Calculated properties

Q: What does r2SCAN with HSE06's shift give for non-crystalline In₁₃Ge₁₆Te₇₁ (at.%) (remark: a learned potential made the glass; this method failed a lab check: Tauc gap, between like materials)?
A: The calculated Tauc gap is 0.647 eV.

Q: What does r2SCAN+rVV10 give for amorphous Al67W33 oxide (remark: a learned potential made the glass)?
A: The density is 4.734 g/cm³, the Young's modulus is 94.2 GPa, the mean coordination of the cations is 4.73, the mean bond length is 1.809 Å and the formation energy is -2.78 eV/atom.

Task: estimate the HSE06 result for non-crystalline (SiO₂)₀.₇₃₄(Al₂O₃)₀.₂₆₆ (remark: a learned potential made the glass).
Answer: calculated gap with tail states 5.76 eV

Task: estimate the r2SCAN result for non-crystalline (Ta₂O₅)₀.₈₃₅(HfO₂)₀.₁₆₅ (remark: a learned potential made the glass).
Answer: static dielectric constant 20.0

Task: estimate the r2SCAN with HSE06's shift result for amorphous La50Hf28Ta22 oxide (remark: a learned potential made the glass).
Answer: calculated Tauc gap 5.19 eV and refractive index at 633 nm 2.076

Task: estimate the r2SCAN with HSE06's shift result for non-crystalline Si₀.₈₉Al₀.₁₁O₀.₁₇₆N₁.₁₇₉ (remark: a learned potential made the glass).
Answer: calculated Tauc gap 4.59 eV and refractive index at 633 nm 1.992

Task: estimate the r2SCAN+rVV10 result for non-crystalline (Ta₂O₅)₀.₄₉₃(ZnO)₀.₂₅₄(ZrO₂)₀.₂₅₄ (remark: a learned potential made the glass).
Answer: density 7.207 g/cm³, Young's modulus 94.7 GPa, mean coordination of the cations 5.68, mean bond length 2.008 Å and formation energy -2.98 eV/atom

Task: estimate the r2SCAN result for amorphous Si60Al28B12 oxynitride with 18% N (remark: a learned potential made the glass).
Answer: static dielectric constant 5.73

Task: estimate the r2SCAN result for non-crystalline (SnO₂)₀.₅₈₆(In₂O₃)₀.₁₇₂(Al₂O₃)₀.₁₀₂(ZnO)₀.₁₄ (remark: a learned potential made the glass).
Answer: static dielectric constant 14.9

Task: estimate the r2SCAN with HSE06's shift result for amorphous Hf44Sc32Zr24 oxynitride with 11% N (remark: a learned potential made the glass).
Answer: calculated Tauc gap 4.23 eV and refractive index at 633 nm 2.226

Q: What does r2SCAN+rVV10 give for non-crystalline (La₂O₃)₀.₃₇(ZrO₂)₀.₄₃₈(SiO₂)₀.₁₉₂ (remark: a learned potential made the glass)?
A: The density is 5.616 g/cm³, the Young's modulus is 91.2 GPa, the mean coordination of the cations is 6.29, the mean bond length is 2.301 Å and the formation energy is -3.64 eV/atom.

Task: estimate the r2SCAN+rVV10 result for non-crystalline (HfO₂)₀.₆₄₉(Al₂O₃)₀.₁₆₂(La₂O₃)₀.₁₀₈(Ta₂O₅)₀.₀₈₁ (remark: a learned potential made the glass).
Answer: density 7.608 g/cm³, Young's modulus 124 GPa, mean coordination of the cations 6.10, mean bond length 2.121 Å and formation energy -3.55 eV/atom

Task: estimate the r2SCAN+rVV10 result for non-crystalline Ag₅Ge₉Te₆₆S₂₀ (at.%) (remark: a learned potential made the glass).
Answer: density 5.326 g/cm³, Young's modulus 22.7 GPa, mean coordination 2.66, mean bond length 2.681 Å and formation energy 0.0381 eV/atom

Q: What does r2SCAN+rVV10 give for non-crystalline Ge₃₇As₁₆Se₂₂S₂₅ (at.%) (remark: a learned potential made the glass)?
A: The density is 4.114 g/cm³, the Young's modulus is 28.5 GPa, the mean coordination is 2.90, the mean bond length is 2.383 Å and the formation energy is -0.132 eV/atom.

Task: estimate the r2SCAN+rVV10 result for amorphous Ta$_{0.6}$Zr$_{0.32}$Ba$_{0.08}$O$_{2.22}$ (remark: a learned potential made the glass).
Answer: density 7.131 g/cm³, Young's modulus 110 GPa, mean coordination of the cations 6.41, mean bond length 2.144 Å and formation energy -3.27 eV/atom

Q: What does r2SCAN give for non-crystalline (SiO₂)₀.₇₅₈(Al₂O₃)₀.₁₄₉(Li₂O)₀.₀₉₃ (remark: a learned potential made the glass)?
A: The static dielectric constant is 5.02.

Task: estimate the r2SCAN+rVV10 result for non-crystalline Si₀.₈₉Ca₀.₁₁O₀.₇₂N₀.₇₈ (remark: a learned potential made the glass).
Answer: density 2.820 g/cm³, Young's modulus 154 GPa, mean coordination of the cations 4.26, mean bond length 1.821 Å and formation energy -1.96 eV/atom

Task: estimate the r2SCAN+rVV10 result for non-crystalline (Al₂O₃)₀.₃₆₁(ZrO₂)₀.₆₃₉ (remark: a learned potential made the glass).
Answer: density 4.556 g/cm³, Young's modulus 160 GPa, mean coordination of the cations 5.65, mean bond length 1.994 Å and formation energy -3.45 eV/atom

Q: What does r2SCAN with HSE06's shift give for non-crystalline (SiO₂)₀.₆₉₇(B₂O₃)₀.₁₂₄(ZrO₂)₀.₁₈ (remark: a learned potential made the glass)?
A: The calculated Tauc gap is 5.98 eV and the refractive index at 633 nm is 1.581.

Q: What does r2SCAN with HSE06's shift give for non-crystalline (In₂O₃)₀.₅₆₂(SnO₂)₀.₄₃₈ (remark: a learned potential made the glass)?
A: The refractive index at 633 nm is 2.134.

Q: What does r2SCAN give for amorphous Si66B25Li9 oxide (remark: a learned potential made the glass)?
A: The static dielectric constant is 4.24.

Q: What does r2SCAN give for amorphous Si60Zn40 oxide (remark: a learned potential made the glass)?
A: The static dielectric constant is 6.33.

Q: What does r2SCAN give for amorphous Si-Zn-O (cation ratio Si:Zn = 86:14) (remark: a learned potential made the glass)?
A: The static dielectric constant is 4.55.

Task: estimate the r2SCAN+rVV10 result for amorphous Al89Si11 oxide (remark: a learned potential made the glass).
Answer: density 3.051 g/cm³, Young's modulus 148 GPa, mean coordination of the cations 4.54, mean bond length 1.792 Å and formation energy -3.18 eV/atom

Task: estimate the r2SCAN+rVV10 result for non-crystalline (TiO₂)₀.₅(MgO)₀.₃₄(ZrO₂)₀.₁₆ (remark: a learned potential made the glass).
Answer: density 4.072 g/cm³, Young's modulus 137 GPa, mean coordination of the cations 5.68, mean bond length 2.015 Å and formation energy -3.29 eV/atom

Task: estimate the r2SCAN with HSE06's shift result for non-crystalline (In₂O₃)₀.₇₁₆(Al₂O₃)₀.₁₁₉(SiO₂)₀.₁₆₅ (remark: a learned potential made the glass).
Answer: refractive index at 633 nm 2.003

Task: estimate the r2SCAN with HSE06's shift result for amorphous Ta53Ga19Ge17Zr11 oxide (remark: a learned potential made the glass).
Answer: calculated Tauc gap 4.84 eV and refractive index at 633 nm 1.989

Q: What does r2SCAN give for non-crystalline La₀.₇₉Y₀.₂₁O₀.₇₈₂N₀.₄₇₉ (remark: a learned potential made the glass)?
A: The static dielectric constant is 25.4.

Task: estimate the r2SCAN with HSE06's shift result for amorphous Ge26As20Sb16Te38 (remark: a learned potential made the glass; this method failed a lab check: Tauc gap, between like materials).
Answer: calculated Tauc gap 0.463 eV

Task: estimate the r2SCAN result for amorphous In50Si30W20 oxide (remark: a learned potential made the glass).
Answer: static dielectric constant 11.3

Q: What does r2SCAN+rVV10 give for non-crystalline (HfO₂)₀.₆₂₆(SiO₂)₀.₂₅₇(Al₂O₃)₀.₁₁₇ (remark: a learned potential made the glass)?
A: The density is 6.733 g/cm³, the Young's modulus is 127 GPa, the mean coordination of the cations is 5.45, the mean bond length is 1.971 Å and the formation energy is -3.43 eV/atom.

Task: estimate the r2SCAN+rVV10 result for amorphous Ge35S65 (remark: a learned potential made the glass).
Answer: density 2.768 g/cm³, Young's modulus 18.6 GPa, mean coordination 2.67, mean bond length 2.239 Å and formation energy -0.278 eV/atom